Calculated properties

With r2SCAN+rVV10, we obtain for the band of the symmetric C-H stretch of CH3 bonded to N (one mode per cell) at the reacting site before the step O-Hf(NEtMe)(OH)2* + H2O → O-Hf(OH)3* + HNEtMe (earlier: Hf(NEtMe)4 binds at O-H and loses NEtMe as HNEtMe, then H2O replaces the grafted group's NEtMe with OH, releasing HNEtMe (twice)) on hydroxylated α-cristobalite SiO2(101) (single silanols, 4.9 OH/nm²) (slab model with a cell area of 1.6 nm²) an average bond length for the stretching mode of 1.099 Å and a bond-projected interatomic force constant in Cartesian coordinates of 27.9 eV/Å².